Calculated properties

formula, symmetry, system, method, remark, result
Sc4C2F3, -, "point defect P(C) in a sheet, 1 out of 8", r²SCAN+D3(BJ)-ATM, -, average DOS within approximately ±0.4 eV of the Fermi level 0.299 states/eV per atom
HfSn2GeO8, Cmmm, "neutral Sn vacancy, 24-atom cell", PBEsol, -, computed maximum gap around the Fermi energy 1.471 eV; computed E_gap (HOMO-LUMO) 0.000 eV
Sr2OTe, #129, "neutral point defect Va(Sr) (10-fold site), 32-atom simulation cell", HSE06, -, mean outward relaxation of the nearest neighbours around the defect 1.292 angstrom; displacement d_max of the most displaced host atom 1.292 angstrom
LiP, P21/c, "Mg substituting for Li (9-fold site), 1 in 32", HSE06, -, computed maximum gap around the Fermi energy 1.318 eV; computed E_gap (HOMO-LUMO) 0.000 eV
Ta-V-Co compound TaVCo, #125, -, r2SCAN, -, average DOS within approximately ±0.4 eV of the Fermi level 1.021 states/eV per atom
Fe-Pd-Au compound FePd5Au2, #139, "point defect Cr(Fe), 1 out of 4", PBEsol, doubtful, total magnetic moment per cell 0.405 μ_B
Au-Cu-Zn compound Au3Cu2Zn3, #189, "(10-10) face, 18.1-Å-thick slab", PBEsol, -, surface energy σ 1.20 J/m²
Fe-Ru-Zn compound Fe3RuZn12, #38, -, PET-OMat-S (machine-learned potential), not the ground state, transverse elastic wave velocity in the polycrystal 2.587 km/s; Debye temperature from elastic constants 360.7 K
Ir4Al3Sn3, P2/m, -, r²SCAN+rVV10, -, ΔH_f -0.49 eV per atom
scandium iron arsenide (ScFe4As2), #136, "(001) face, 9.3-Å-thick slab", r2SCAN, doubtful, WF 4.32 eV
hafnium selenide (Hf2Se3), #15, "(010) face, 22.3-Å-thick slab", PET-OMat-S (machine-learned potential), -, surface energy σ 0.52 J/m²
tin(II) sulfide, #38, "point defect N(S) (4-fold site), 1 out of 12", rVV10, -, average DOS within approximately ±0.4 eV of the Fermi level 0.218 states/eV per atom
calcium thallium bromide (CaTlBr3), -, "point defect In(Ca) in a sheet, 1 out of 6", PBEsol, -, conduction band minimum below the vacuum level 4.48 eV
CuZnBi, F-43m, "(110) surface, 6.6 Å film", r²SCAN+SOC, -, average DOS within approximately ±0.2 eV of the Fermi level 0.261 states/eV per atom
strontium copper oxide (SrCu3O4), #223, "neutral point defect Va(O), 32-atom simulation cell", r2SCAN, -, mean outward relaxation of the nearest neighbours around the defect 0.162 angstrom; displacement d_max of the most displaced host atom 0.224 angstrom
V-Co-Ni compound V4CoNi4, #139, -, PET-OMat-S (machine-learned potential), -, cell volume per atom 11.7 Å³ per atom
Mo-Pt compound MoPt, #123, "(101) face, 9.0-Å-thick slab", r2SCAN, -, average DOS within approximately ±0.2 eV of the Fermi level 0.923 states/eV per atom
Na2PtS2, Cmc21, -, HISS, -, computed energy gap 2.82 eV
Co2PtAl3, P4/mmm, "(110) surface, 7.9 Å film", r2SCAN, -, mean nearest-neighbour (NN) spacing 2.476 angstrom; film thickness (nucleus to nucleus) 6.242 angstrom; closest atom–atom distance 2.404 angstrom
RbGaPH, #156, -, SCAN+rVV10, -, computed maximum gap around the Fermi energy 1.957 eV; computed E_gap (HOMO-LUMO) 1.957 eV
TiMo2NbTe7Se, #6, -, mBEEF, -, average DOS within approximately ±0.4 eV of the Fermi level 0.592 states/eV per atom
bismuth chromium fluoride (BiCrF6), #148, "neutral point defect Li(i), 32-atom simulation cell, with respect to the elemental phases", r²SCAN+rVV10, -, defect formation enthalpy ΔH_f -1.50 eV
Sn3S5Se, -, "Bi substituting for S (site 2 of 2) in a sheet, 1 in 20", HSE06, "doubtful: differences from other cells or methods may come from unequal k-meshes, smearings or other settings", computed maximum gap around the Fermi energy 0.621 eV; computed E_gap (HOMO-LUMO) 0.399 eV
SnI2O6F2, #4, "2D sheet, 2-layer-thick film", r²SCAN+SOC, doubtful, conduction band minimum below the vacuum level 3.49 eV